Calculated properties

With r2SCAN meta-GGA, we obtain for N-decorated O vacancy near the interface of amorphous HfO2 on amorphous SiO2 (0.8 Å deep in a-SiO2, measured from interface 1) (remark: one site in one model; the same calculation in HSE06 missed its lab check) a transition level above valence band of amorphous HfO2 (0/-1) of 1.04 eV.
With HISS, we obtain for an O vacancy near the interface of amorphous HfO2 on amorphous Al2O3 (3.0 Å into the amorphous Al2O3 from interface 1, at a site bonded to 3 Al) (remark: one site in one model; a lower structure may be missing; the same calculation in HSE06 missed its lab check) a transition level above valence band of amorphous HfO2 (+2/0) of 5.05 eV.